Computed values

According to r2SCAN+rVV10, the reaction O-H* + Ru(tmm)(CO)3 → O-Ru(CO)3(tmm·H)* (Ru(tmm)(CO)3 = tricarbonyl(trimethylenemethane)ruthenium) at a full inhibitor layer of butanoic acid (bound by nPrCOOH + OH* → C4H7O2* + H2O; 0.7 per nm²) on methylated amorphous SiO₂ with 2.8 × 10¹⁴ Si-CH₃/cm² and 1.4 × 10¹⁴ OH/cm² (SiOCH model) (supercell area of 1.45 nm²) (remark: one patch of a glass that a learned potential made; the slab may have a lower form) has a Bader charge of the reacting O atom at the transition state of -1.44 e, a Bader charge of the reacting H atom at the transition state of 0.51 e, a Bader charge of the reacting Ru atom at the transition state of 0.99 e and a Bader charge of the reacting C atom at the transition state of -0.18 e.